DFT results

Crystal	Symmetry	System	Theory	Remark	Result
gas-phase dissociation iPrOH⁺ → iPr + OH⁺	-	parent molecule: isopropanol	ωB97M-V//ωB97X-D3(BJ)	not checked against measurements	dissociation energy at 0 K 7.14 eV
Al$_{0.25}$Ga$_{0.75}$N capped with SiO$_{2}$ on its polar surfaces	-	O atom (bonded to 1 Si at 1.64 Å and 2 Ga at 1.96 to 2.25 Å; 0.7 Å into the amorphous SiO2 from the interface at the metal face (0001) of Al0.25Ga0.75N) in a stack	HSE06 ΔSCF	atoms' shifts narrowly missed their lab check; one small model of the interface	core-level O 1s binding-energy shift (relative to the mean line inside the amorphous SiO2) -0.83 eV
ZB GaAs	-	Ta at an interstitial site ($\mathrm{Ta_{i}}$), using elemental reference phases for the atomic chemical potentials	HSE06	a lower state may be missing; a hybrid suits this metal reservoir poorly; not checked against measurements	formation energy with Fermi level in mid gap 3.75 eV; most stable charge with Fermi level in mid gap 2 e; formation energy with Fermi level at valence band top (charge +2) 2.39 eV; formation energy with Fermi level at valence band top (charge +1) 3.29 eV; formation energy with Fermi level at valence band top (charge 0) 4.57 eV
a shorted capacitor of wurtzite Al0.86Sc0.14N (0001) between Ru(0001) electrodes	-	8 cation planes thick, ordered alloy with zigzag chains of the rarer cation, hcp Ru strained to fit the film, abrupt single-domain model, planes counted from the interface that the polarization points away from	r²SCAN+rVV10	not checked against measurements	out-of-plane polar cation-anion offset in cation plane 7 0.57 Å; out-of-plane polar cation-anion offset in cation plane 8 0.60 Å
MoF⁻ formation through loss of neutral OH in DEA to gaseous MoF(OH)	-	-	B2GP-PLYP-D3(BJ)//ωB97X-D3(BJ)	not checked against measurements; a ground state's spin is unsure	thermochemical threshold energy at 0 K 3.45 eV
gas-phase dissociative ionization e⁻ + PH2(NEt2) → PH(NEt2)⁺ + H + 2 e⁻	-	-	B2GP-PLYP-D3(BJ)//ωB97X-D3(BJ)	not checked against measurements	thermochemical threshold energy at 0 K 9.44 eV
substitutional F_O in the TiN(001)-electrode/a-ZrO$_{2}$/TiN(001)-electrode stack	-	interface 1, 2.0 Å from the electrode's outermost plane, site bonded to 1 Ti and 3 Zr, 8.6×10¹³ /cm²	HSE06	one site in one model; includes another atom's leaving its site	number of Bader electrons that the electrode gains from the defect 0.97; Bader charge of the F atom -0.83 e
the reaction PO* → O* + P* on Ru/Si-terminated CsCl-type RuSi(110)	-	-	rev-vdW-DF2	not checked against measurements	reaction energy (each species adsorbed separately) -0.06 eV
dissociation of an isolated C$_{2}$H$_{3}$Cl molecule into CH$_{2}$CCl and H⁻ upon capture of a free electron	-	parent molecule: chloroethylene	ωB97M-V//ωB97X-D3(BJ)	not checked against measurements	thermochemical threshold energy at 0 K 3.88 eV
alpha-Al$_{2}$O$_{3}$	R$\bar{3}$c, #167	Ge-for-Al substitution neighboring a missing O atom ($\mathrm{Ge_{Al}}$–$\mathrm{V_{O}}$), charge 0, spin 1/2, about C1 symmetry, nucleus: Al with 5 O at 1.85 to 1.97 Å, 2.91 Å from the atom with the most spin	HSE06	-	net spin on the atom (in its Voronoi cell) 0.203 electrons; net s spin on the atom (in its PAW sphere) 0.034 electrons; net p spin on the atom (in its PAW sphere) 0.039 electrons; net d spin on the atom (in its PAW sphere) 0.010 electrons
C at the coincidence interface of Ru(0001) with Ta-terminated WC-type TaN(0001)	-	one solute atom per 1.01 nm², matched at 16:13 surface cells, rotated by 13.9°, TaN strained by 2.2% and 2.2%	PBEsol	the same calculation in r2SCAN missed its lab check; an idealized interface, with no sites tried inside the TaN; the conductor would break within itself first	Rice-Wang change in the work of separation per solute atom (negative if embrittling) (solute on the TaN fracture surface) 0.39 eV
bare Ru(0001)	-	reaction Ru(dmbd)(CO)3 → C9H9O3Ru* + H* (by C-H scission; Ru(dmbd)(CO)3 = tricarbonyl(2,3-dimethylbutadiene)ruthenium) at a full inhibitor layer of bis(dimethylamino)dimethylsilane (bound by SiMe2(NMe2)2 → SiC6H17N2* + ½ H2; 1.9 per nm²), 1.57 nm² cell, gas at 10 Pa	transition-state theory on r²SCAN+rVV10	not checked against measurements; an unconfirmed saddle; the inhibitors move aside, over an unknown barrier; with estimated vibrations	Arrhenius activation energy of the reaction from the adsorbed state (250 °C) 1.20 eV; log10 of the prefactor of the reaction from the adsorbed state in s⁻¹ (250 °C) 11.7; log10 of the rate constant of the reaction from the adsorbed state in s⁻¹ (250 °C) 0.2; log10 of the reverse rate constant in s⁻¹ (250 °C) 3.3; log10 of the reaction probability per collision (250 °C) -14.0
perovskite SrTiO3 with 1 Ga for Ti and 1 Nb for Ti in 8 formula units	-	lowest arrangement found, stress-free, space group P1, pseudocubic axes a ≤ b ≤ c, single domain at 0 K and fixed strain	r²SCAN+rVV10 with PBEsol's Born charges and ε∞	this method missed its lab check; a very soft mode makes the permittivity uncertain along one axis; functionals disagree over twofold along one direction; the cell is polar, so this may be a frozen ferroelectric's response; omits the quantum motion that keeps real SrTiO3 non-polar	lowest principal static permittivity 109; middle principal static permittivity 128; highest principal static permittivity 1020
gaseous Cr(OH)	-	name: hydroxochromium	PBE0-D3(BJ)//ωB97X-D3(BJ)	not checked against measurements	vertical ionization energy 7.76 eV; adiabatic ionization energy 7.66 eV; vertical electron affinity 0.54 eV; adiabatic electron affinity 0.57 eV; anion vertical detachment energy 0.60 eV
gaseous TaO(NH2)⁻	-	doublet, anion of: amidooxotantalum	ωB97X-D3(BJ)	-	Hirshfeld charge on the Ta atom -0.21 e; Hirshfeld charge on the O atom -0.52 e; Hirshfeld charge on the amido ligand -0.27 e; Hirshfeld spin population on the Ta atom 0.99; Hirshfeld spin population on the O atom -0.01; Hirshfeld spin population on the amido ligand 0.01
bare monoclinic ZrO2(-111)	-	surface Zr atom (bonded to 6 O, and to S of the adsorbate; 1.3 Å below the adsorbate-free surface's top heavy atom) beside reacted H2S (split into SH (on Zr) and H (on O)), coverage 0.75 per nm²	HSE06 ΔSCF on r²SCAN+rVV10 geometries	its lab check passed, but had no case like this; other products may be lower; less sure for a transition metal in a compound	core-level Zr 3d5/2 binding-energy shift (relative to the substrate's own line) -0.19 eV
($\bar{3}$12) twin interface in beta-Ga$_{2}$O$_{3}$	-	-	r²SCAN	not checked against measurements	work of cleaving the perfect crystal on the boundary's planes 3.25 J/m²
surface reaction cyclo[C(CH$_{2}$CH$_{3}$)CH$_{2}$CH$_{2}$CH$_{2}$CH$_{2}$](ads) → cyclo[C(CH$_{2}$CH$_{3}$)CH$_{2}$CH$_{2}$CH$_{2}$CH](ads) + H(ads) on Ir(211)	-	-	rev-vdW-DF2	not checked against measurements	reaction energy (each species adsorbed separately) -1.03 eV
O-covered Cu(111) at a coverage of 4.6 O atoms/nm², starting from the clean surface	-	in-plane supercell area: 0.66 nm2	r²SCAN+rVV10	-	mean Bader charge before the modification (surface Cu bonded to 1 O of the added atoms) -0.03 e; mean Bader charge after the modification (surface Cu bonded to 1 O of the added atoms) 0.28 e; mean length of the intact back bonds to Cu before the modification (surface Cu bonded to 1 O of the added atoms) 2.513 Å; mean length of the intact back bonds to Cu after the modification (surface Cu bonded to 1 O of the added atoms) 2.530 Å
amorphous In-Zn-O with In:Zn = 1:1	-	In atom (bonded to 5 O; to 6 O without the defect; 3.31 Å from the defect) at interstitial H (charge +1; as a hydroxyl; nearest metals In at 2.6 Å, Zn at 2.6 Å, In at 2.7 Å, In at 2.9 Å and In at 3.0 Å)	HSE06 on r²SCAN geometries	such values missed their lab check, which had only other elements; a learned potential made the glass; includes a lasting rearrangement of the glass	quadrupole coupling C_Q of ¹¹⁵In -161 MHz
single gas-phase pair of neutral Y atoms	-	collision: head-on, energy: CM frame, electronic state: lowest found	scalar-relativistic Hartree-Fock	not checked against measurements	distance of closest approach (at 1000 eV) 0.645 Å; distance of closest approach (at 3000 eV) 0.4627 Å
cubic BN	F$\bar{4}$3m, #216	vacancy on N's site, net charge +1 e	HSE06	from a small supercell, whose images affect the defect strongly; a lower structure may have been missed; this charge state may not be the stable one	distance from the vacant site to B (the 4 nearest B) 1.65 Å
Fe2P-type Pd$_{2}$Si	-	single-crystalline, (11$\bar{2}$0) top surface, I ∥ [0001], specularity parameter p = 0 at all surfaces	r²SCAN + a Boltzmann size-effect model	not checked against measurements; its bulk resistivity comes from a calculation that missed its lab check; the phonons aren't converged	thin-film resistivity at 295 K (5 nm thick) 31.5 μΩ cm; thin-film resistivity at 295 K (10 nm thick) 24.9 μΩ cm; thin-film resistivity at 295 K (20 nm thick) 21.4 μΩ cm
antipolar orthorhombic Pbca ZrO$_{2}$ with 1.56% uncompensated O vacancies on the O sites	-	no external stress, supercell composition Zr$_{32}$O$_{63}$	r²SCAN+rVV10	not checked against measurements	shortest edge of the pseudocubic cell 5.032 Å; middle edge of the pseudocubic cell 5.074 Å; longest edge of the pseudocubic cell 5.261 Å
Si on P's site in free-standing monolayer phosphorene	-	-	r²SCAN+rVV10	depends on the cell's size; such values missed their lab check	transition level above valence band (+1/0) -0.30 eV; transition level below conduction band (+1/0) 1.33 eV; transition level relative to the vacuum level (+1/0) -5.49 eV
Cu$_{2}$O(100) surface bearing 5.6 bridging OH groups per nm², representing the native oxide of copper	-	reaction AlMe3 → AlMe2* + Me* (AlMe3 = trimethylaluminium), supercell area 1.43 nm², p$_{gas}$ = 10 Pa	transition-state theory on optB88-vdW//r²SCAN+rVV10	r2SCAN+rVV10 missed its lab check on sticking probabilities; the product can fall back, so it assumes a further step that takes 1 s; the saddle covers only part of the step; with estimated vibrations	log10 of the net rate per site in s⁻¹, ignoring competing reactions (150 °C) -6.6; log10 of the net rate per site in s⁻¹, ignoring competing reactions (250 °C) -7.1; log10 of the net rate per site in s⁻¹, ignoring competing reactions (350 °C) -8.2; log10 of the net rate per site in s⁻¹, ignoring competing reactions (450 °C) -9.0
bare Ru(0001) versus methylated amorphous SiO2 (a model of SiOCH), with 2.8 Si-CH3 and 1.4 OH per nm²	-	initial uptake of tricarbonyl(trimethylenemethane)ruthenium after the inhibitor benzenethiol (100 Pa; a full layer wherever it stays), precursor at 10 Pa	transition-state theory on rev-vdW-DF2//r²SCAN+rVV10 (no better than guessing on published processes)	this method missed its lab check on sticking probabilities; first steps on ideal surfaces, not a film's selectivity; one patch of a glass that a learned potential made; the slab may have a lower form; this approach missed its lab check on selectivity; uptake on Ru(0001) is rough; uptake on SiOCH may be too low	log10 of the uptake rate on Ru(0001) over that on SiOCH (150 °C) -2.9
reaction Ni(iPr-amd)2* → Ni(iPr-amd)* + iPr-amd* on Al/Ni-terminated NiAl(110) precovered with 0.6 iPr-amd per nm²	-	1.64 nm² cell, iPr-amd: N,N'-diisopropylacetamidinate	rev-vdW-DF2	this method missed its lab check on clean surfaces' barriers; the barrier may be far too high, as the top wasn't joined to the reactant; no saddle, as the path falls straight to the products	energy of the proposed path's top above the adsorbed reactant 0.29 eV
the aqueous equilibrium [Ru(NO3)2(H2O)4]⁺ + NO3⁻ ⇌ [Ru(NO3)3(H2O)3] + H2O	-	ligand, in any protonation state: nitrate	ωB97M-V/C-PCM//B3LYP-D4 with no outer waters	the same calculation in ωB97M-V/SMD missed its lab check	log10 of the binding constant at 25 °C 7.5
adsorbate-free Mo (110) facet	-	Cl atom (in ClMoO2; bonded to Mo) of reacted MoO2Cl2 (split into ClMo (on Mo), 2 × O (on Mo) and Cl (on Mo)), coverage 0.89 × 10¹⁴ cm⁻²	r²SCAN ΔSCF on r²SCAN+rVV10 geometries	not checked against measurements; other products may be lower; a charge-transfer final state, so the main line may lie higher	core-level Cl 2p3/2 binding-energy shift (relative to Cl bonded to Mo in gaseous MoO2Cl2, after adding the adsorbate-free surface's work function) -4.15 eV; final-state (screening) part of the Cl 2p3/2 shift (relative to Cl bonded to Mo in gaseous MoO2Cl2, after adding the adsorbate-free surface's work function) -2.36 eV
amorphous In-Ga-Zn-O (In:Ga:Zn = 1:3:6)	-	Zn atom (neighbours O at 2.01, 2.04, 2.05 and 2.33 Å; H at 1.64 Å; nearest metal Zn at 2.67 Å; 1.64 Å from the defect) at interstitial H (charge -1; as H on metal; nearest metals Zn at 1.6 Å, Zn at 1.7 Å, Zn at 2.7 Å, Zn at 3.0 Å and Zn at 3.0 Å)	HSE06 ΔSCF on r²SCAN geometries	not checked against measurements; a learned potential made the glass; usually not the lowest form at this charge; without the cell's charged background, about 0.2 eV higher per unit of positive charge	core-level Zn 2p binding-energy shift (relative to its element's mean in the defect-free film) 0.37 eV
the reaction Ni(EtCp)* → Ni(cyclo[C(CHCH3)CHCHCHCH])* + H* on Ni(111)	-	-	rev-vdW-DF2	this method puts whole depositions too far uphill	reaction energy (each species adsorbed separately) -0.07 eV